At the LDA level, a sheet of VTe2 (two layers, parallel, Te over V) shows a N(E) within ~0.2 eV of E$_F$ of 0.903 states/eV per atom and a max. atomic spin moment m$_s$ of 0.003 μB.